formula & space group & system & method & remark & result \\
\hline
Ru & P6$_{3}$/mmc, No. 194 & interstitial H paired with Cl sitting off-centre in the Ru vacancy, supercell with 96 lattice sites & RPBE on rescaled r2SCAN geometries & not checked against measurements; may include binding to the vacancy beside Cl; only an order of magnitude, with no vibrational entropy & common logarithm of the equilibrium pair formation constant at 100 °C (pairs over the product of unbound solutes, each normalised per host atom, at infinite dilution) 4.4; common logarithm of the equilibrium pair formation constant at 400 °C (pairs over the product of unbound solutes, each normalised per host atom, at infinite dilution) 2.7 \\
reaction Al(CH$_{3}$)$_{3}$F* → Al(CH$_{3}$)$_{3}$* + F* on Al-terminated D023-ZrAl$_{3}$(110) & - & - & optB88-vdW//rev-vdW-DF2 & the same calculation in rev-vdW-DF2 missed its lab check & energy barrier for the surface reaction from the adsorbed initial state 1.06 eV \\
ScAl$_{7}$N$_{8}$ & Cm, No. 8 & K incorporated on the Al sublattice (KAl), alloy with ordered site occupancy, 2a crystallographic site with 4 adjacent nitrogen atoms, 1.91 Å away on average & DD-RSH-CAM & a lower state may be missing & trap level E$_{t}$ − E$_{v}$ (0/-) 2.17 eV; trap depth E$_{c}$ − E$_{t}$ (0/-) 3.84 eV; trap level E$_{t}$ − E$_{v}$ (-/2-) 2.76 eV; trap depth E$_{c}$ − E$_{t}$ (-/2-) 3.24 eV \\
pristine Ir(111) & - & ordered monolayer of the alkyne C10H18 (R-C≡CH → RCC* + ½ H2, R = octyl) & rev-vdW-DF2 & not checked against measurements; a thicker slab probably binds a little more strongly; a small difference, which magnifies errors & incremental reaction energy per added molecule (3.93 → 4.49 nm⁻², negative if exothermic) -1.9 eV; incremental reaction energy per added molecule (4.49 → 5.24 nm⁻², negative if exothermic) -0.8 eV \\
gaseous Si(NH2)(NMe2)2 & - & name: amidobis(dimethylamido)silicon & G0W0@ωB97X-D3(BJ)//ωB97X-D3(BJ) & not checked against measurements & E$_{B}$ of occupied level 7 (numbered from the HOMO, degenerate levels grouped) 12.2 eV; E$_{B}$ of occupied level 8 (numbered from the HOMO, degenerate levels grouped) 12.7 eV; E$_{B}$ of occupied level 9 (numbered from the HOMO, degenerate levels grouped) 13.0 eV; E$_{B}$ of occupied level 10 (numbered from the HOMO, degenerate levels grouped) 13.7 eV; E$_{B}$ of occupied level 11 (numbered from the HOMO, degenerate levels grouped) 14.6 eV; E$_{B}$ of occupied level 12 (numbered from the HOMO, degenerate levels grouped) 15.0 eV \\
the gas-phase oxidative addition Ni(CO)3 + PH3 → NiH(PH2)(CO)3 & - & - & ωB97X-D3(BJ) & - & singlet TS entropy with respect to the isolated reactants (step 2 of 2, 298 K, 1 bar) -142.3 J/(mol K); ΔZPE‡ relative to separated reactants (singlet path, step 2 of 2) 3.6 kJ mol⁻¹ \\
interstitial O near the a-HfO$_{2}$/a-In$_{2}$O$_{3}$ interface & - & in amorphous HfO$_{2}$, 0.3 Å away from interface 2, relaxed coordination 1 × Hf + 2 × O in charge state +2 and 3 × Hf in charge state -2 & r2SCAN & one site in one model; one charge is only metastable; not converged with the cell's size; its depth differs with its charge; the same calculation in HSE06 missed its lab check & thermodynamic transition level ε(0/-1) relative to the valence band maximum of amorphous In$_{2}$O$_{3}$ 1.25 eV \\
low quartz (SiO$_{2}$) & - & F-Al pair ($\mathrm{F_{i}}$–$\mathrm{Al_{Si}}$), total magnetization (μB): 1 for q = -1, 0 for q = -2 & HISS & it has rearranged away from the named sites; the pair isn't bound at some charges; such barriers missed their lab check, and real ones can be far lower & classical activation energy for electron capture at charge -1, from the CC diagram 0.73 eV; Marcus-theory energy barrier to electron capture, initial charge -1 1.06 eV; Marcus barrier for hole capture in charge state -2 0.63 eV \\
sublimation Al2(NHtBu)2(NMe2)4(s) → Al2(NHtBu)2(NMe2)4(g) & - & P21/c phase, molecular solid, 2 formula units in each primitive cell & r2SCAN-D4//rev-vdW-DF2 & the same calculation in rev-vdW-DF2 missed its lab check on differences between like compounds & ΔH$_{sub}$(298 K) 117.5 kJ mol⁻¹ \\
clean TiO$_{2}$ anatase (101) & - & ordered monolayer of the alcohol C8H18O (R-OH → RO* + H*, R = octyl, H* on a surface anion), molecular coverage 3.45 nm⁻², 2 per periodic cell & optB88-vdW on rev-vdW-DF2 geometries & this kind of calculation missed its lab check; such changes were mostly too negative; protons moved, so the layer isn't quite the equation's product & work function shift relative to the uncoated surface, from the vacuum potential step in the absence of band bending -1.83 eV \\
Si$_{2}$H$_{6}$* → SiH$_{3}$SiH$_{2}$* + H* on Ru/Si-terminated RuSi(110) (CsCl-type) with 14.4 Si per nm² already adsorbed & - & 0.97 nm² of surface per periodic cell & harmonic transition-state theory on RPBE//rev-vdW-DF2 & the surface itself rearranges & log10 of the site-normalized backward rate constant in s⁻¹ at unit coverages, 300 °C 2.0 \\
a-GaZnO (Ga:Zn = 2:1) & - & Ga atom (bonded to 4 O at 1.79 to 1.99 Å), quenched structure 3, no defects & r2SCAN & such values missed their lab check; a learned potential made the glass; the sign means little, as η is near 1 & ⁷¹Ga QCC (C_Q) 20.4 MHz; asymmetry parameter η of the electric field gradient tensor 0.90 \\
wurtzite GaN alloyed with Ca and Nb at 25% and 12.5% of the cation sites, respectively & - & fully relaxed, single Ga$_{30}$Ca$_{12}$Nb$_{6}$N$_{48}$ SQS & r2SCAN & not checked against measurements & unit-cell dimension a 3.363 angstrom; c 5.426 angstrom \\
1L-PtSe$_{2}$ on polar 1L-Ga$_{2}$Se$_{3}$ (α-In$_{2}$Se$_{3}$ type) & - & (1×1)/(1×1) heterostructure, polar layer lattice-matched by strain and polarized away from the PtSe$_{2}$ on its six-coordinate side & rev-vdW-DF2 & not checked against measurements; sensitive to the choice of valence shells & interlayer adhesion energy 20.08 meV/Å²; interlayer distance between facing atomic planes 2.890 angstrom \\
m-ZrO$_{2}$ & - & Ti-Si pair (TiZr–SiZr), charge +1, spin 1/2, about C1 symmetry, nucleus: O with 3 Zr at 2.03 to 2.21 Å, 2.79 Å from the atom with the most spin & r2SCAN on HSE06 geometries & a lower, rearranged state exists & ¹⁷O nuclear quadrupole coupling e²Qq/h -0.46 MHz; spin density integrated over the atom's Voronoi cell 0.030 electrons \\
the aqueous cleavage of the Zn-O bond of Zn(OH)(H2O)2-OSn(OH)3 (a cluster model of an oxide of In, Ga, Zn or Sn, such as IGZO or ITO) by OH⁻ & - & 3 further explicit waters, etchant at 1 mol/L, hydrolysis & PBE0-D3(BJ)/SMD//B3LYP-D4 & this method missed its lab check; the metal has fewer neighbors than in many solids, so may react far more easily than its film; the metal may hold too few waters; ωB97M-V's barriers on metals are below measured ones; forms with a further bridge, which can be much lower, were left out & Gibbs energy of activation at 25 °C taken as the largest increase from the reactants or any preceding minimum 45.4 kJ mol⁻¹; log10 of the pseudo-first-order Eyring rate constant per bond in s⁻¹ at 25 °C and 1 mol/L etchant 4.8 \\
a shorted capacitor of polar (Pca21) HfO2 (001) between Mo(110) electrodes & - & 8 cation planes thick, bcc Mo strained to fit the film, abrupt single-domain model, polarization counted from cubic fluorite, with 1/2 O added and 1/2 H added for each outermost cation at its top interface, polarized toward the top interface & PBEsol with a finer k-mesh on r2SCAN+rVV10 geometries & the same calculation in HSE06 missed its lab check & electron Schottky barrier height with polarization pointing away from the interface 1.59 eV; Schottky barrier for electrons Φ$_{Bn}$ (P toward the contact) 1.48 eV; E$_{F}$ − E$_{V}$ at the interface that the polarisation points away from 2.78 eV; hole injection barrier at the electrode to which the polarization points 2.89 eV \\
TiN & Fm-3m & Sc migration by the vacancy mechanism, on Ti's site, paired with a vacancy of Ti, rich limits set by the pure elements or spontaneous vacancies, ignoring other compounds & RPBE on r2SCAN geometries & the same calculation in r2SCAN missed its lab check; diffusion in real samples may be far faster & activation energy of diffusion with equilibrium vacancies, Ti-rich 5.34 eV; activation energy of diffusion with equilibrium vacancies, N-rich 3.57 eV \\
ZnO(0001) (wurtzite, hydroxylated, 5.6 bridging OH/nm²) & - & Cl atom (in AlCl2; bonded to Al) of reacted AlCl3 (split into AlCl2 (on O and Zn) and Cl (on Zn)), surface coverage 0.92 nm⁻² & r2SCAN+rVV10 & the slab has an unscreened polarization field; other products may be lower & interatomic distance between bonded Cl and Al atoms 2.10 angstrom; height above the topmost non-hydrogen atom of the adsorbate-free surface 3.5 angstrom \\
c-In$_{2}$O$_{3}$ & - & Si-F pair (SiIn–FO), charge +2, C1 symmetry, local vibrational mode: the 2nd highest of 5 & r2SCAN & its lab check passed, but had no case like this & change in harmonic wavenumber when the defect's silicon-28 atom is replaced by silicon-30 -7.9 cm-1; Δω$_{harm}$ (¹⁶O → ¹⁸O at an O site 1.70 Å from the defect Si) -5.8 cm-1 \\
Ga$_{2}$O$_{3}$ in the amorphous state & - & O atom (bonded to 3 Ga at 1.83 to 1.92 Å) (the lower in coupling of 2 such), quenched structure 5, no defects & r2SCAN & such values missed their lab check; a learned potential made the glass & ¹⁷O quadrupolar coupling constant C_Q 6.19 MHz; asymmetry parameter η of the electric field gradient tensor 0.28 \\
wurtzite GaN alloyed with Zn and Si at 16.7% and 16.7% of the cation sites, respectively & - & (0001) thin film, 0% epitaxial strain, one Ga$_{32}$Zn$_{8}$Si$_{8}$N$_{48}$ SQS supercell, lowest unconstrained path found for ferroelectric switching of 48 f.u. & HSE06 on r2SCAN+rVV10 geometries & not checked against measurements & polarization switching barrier 107.0 meV per formula unit \\
baddeleyite-type HfO$_{2}$ & - & Ta-Ca pair (TaHf–CaHf), charge -2, spin 1/2, about C1 symmetry, nucleus: Ta with 7 O at 1.96 to 2.26 Å, part of the defect and with the most spin & DD-PBE0 on HSE06 geometries & transition-metal guests' couplings missed their lab check; the orbital term is left out, and may be large; the isotropic part lacks core polarization & anisotropic hf constant b(¹⁸¹Ta) (defined by A∥ = a + 2b) -71.3 MHz \\
Si-rich a-SiN:H with 13 at.% H (Si$_{52}$N$_{56}$H$_{16}$ model) & - & reaction Si-H + HBr → Si-Br + H2 of one molecule with one Si-H bond, for one typical 1.48 Å Si–H bond, with the attacked Si bonded to 1 H, 2 N and 1 Si, and the leaving H to 1 Si & transition-state theory on r2SCAN+rVV10 & not checked against measurements; the glass is a bond-switching model; other bonds change too; may be several orders of magnitude too high; the highest of 3 saddles; the molecule is no longer intact at the start; rough, as the saddle's unstable mode wasn't resolved; a higher saddle may lie on the way; no tunnelling or back reaction & common logarithm of the rate constant in s⁻¹ at T = 25 °C, given a molecule neighboring the bond -19.2 \\
a-InZnO (In:Zn = 2:1) & - & In atom (neighbours O at 2.15, 2.19, 2.20 and 2.20 Å; H at 1.74 Å; nearest metal Zn at 3.08 Å; 1.74 Å from the defect) at an O vacancy with one H 3.7 Å away (charge -1; as H on metal; the missing O was bonded to 1 In and 2 Zn; the metals nearest to the vacant site are Zn at 1.7 Å, In at 1.8 Å, Zn at 1.8 Å, Zn at 3.0 Å and In at 3.4 Å) & r2SCAN & not checked against measurements; a learned potential made the glass; it may ionize in a larger cell; metals trap two of the electrons, and in HSE06 such forms are almost never as stable as charge +1; without the cell's charged background, about 0.2 eV higher per unit of positive charge; with the core hole its sign may differ & In 1s binding energy shift without final-state effects, relative to the In average in the defect-free film 0.23 eV; In 1s BE shift (initial state only, same atom, defective minus pristine) 0.13 eV \\
a single Pt adatom at a B step (with a triangular microfacet) of Au(111) & - & - & transition-state theory on RPBE with r2SCAN+rVV10's prefactor & the same calculation in r2SCAN+rVV10 missed its lab check on barriers; the adatom is metastable, as it's lower once it enters or rearranges the surface; only a scale, as the barrier is under 3 kT & rate constant k(250 °C) per path for terrace hops 8.5e+10 s⁻¹; rate constant k(400 °C) per path for terrace hops 1.6e+11 s⁻¹ \\
Co & P63/mmc & free-standing 1.19 nm thick (0001) film, 6 atomic layers, with 9.6 Cl atoms/nm² adsorbed in an ordered layer on the top face, 300 K, current along [1-100] & RPBE on rescaled PBEsol geometries & not checked against measurements; the adsorbed atoms are so close that they probably repel and overlap; for the clean film: a lower magnetic state may have been missed & ballistic conductance ratio G/G$_{clean}$ (same crystallographic direction) 0.935 \\
C & Fd-3m & Zr on C's site, charge -1, spin 1/2, about D2d symmetry, nucleus: C with 3 C at 1.48 to 1.49 Å and 1 Zr at 1.93 Å, 1.93 Å from the atom with the most spin, mean of 4 alike & r2SCAN on HSE06 geometries & in a test radical the isotropic part was over 25% off the all-electron value & carbon-13 contact hyperfine coupling -7.47 MHz; dipolar ¹³C hyperfine coupling constant T (A∥ = a$_{iso}$ + 2T) -0.54 MHz \\
an intermediate of the gas-phase ligand exchange IrCl3 + SiH2Cl2 → IrHCl2 + SiHCl3 & - & triplet, whose only reacting bonds are the old Ir-Cl and the new Ir-H & PBE0-D3(BJ)//ωB97X-D3(BJ) & not checked against measurements; strong spin-orbit coupling is left out & enthalpy relative to the separated reactants at 298 K -116.7 kJ mol⁻¹ \\
tetragonal GeO$_{2}$ & - & Cu incorporated on the Ge sublattice (CuGe), charge +1, spin 2, about C2v symmetry, nucleus: Cu with 6 O at 1.90 to 1.98 Å, part of the defect and with the most spin & r2SCAN on HSE06 geometries & not checked against measurements; not a gapped ground state in this method; the sign means little, as η is near 1 & ⁶³Cu quadrupole coupling constant C$_{Q}$ -2.41 MHz \\
N_O near the interface of the SiO$_{2}$-capped polar faces of GaN & - & interface 2 between GaN (N face, (000$\bar{1}$)) and amorphous SiO$_{2}$, 6.0 Å into the SiO$_{2}$, 2 Si nearest neighbours & r2SCAN & one site in one model; the same calculation in HSE06 missed its lab check & effective electron correlation energy, U_eff, of the defect in charge state 0 2.37 eV \\
bare Rh(111) & - & band of the antisymmetric Si-C stretch of CH3 bonded to Si (mixed with the rock of CH3 bonded to Si; 2 modes per cell) at the reacting site after the step SiMe3(NMe2) → SiMe3* + NMe2*, 1.0 nm² cell & r2SCAN+rVV10 & such values missed their lab check in r2SCAN+rVV10; the product may have lower forms & harmonic vibrational frequency (intensity-weighted average) 656 cm-1; ν̃_harm with H replaced by ²H 513 cm-1 \\